Computed values

intermetallic MgAg<sub>3</sub>Au<sub>2</sub> (No. 155) by r²SCAN -> shear modulus 30.5 GPa, Young's modulus 83.7 GPa, Poisson ratio 0.37, density 11.8 g/cm³, hydrostatic bulk modulus 109 GPa, universal anisotropy index 0.54
K2Fe2(SO4)3 (P212121) by r2SCAN+U -> shear modulus 24.6 GPa, Young's modulus 63.3 GPa, Poisson ratio 0.29, density 3.17 g/cm³, hydrostatic bulk modulus 49.8 GPa, universal anisotropy index 0.28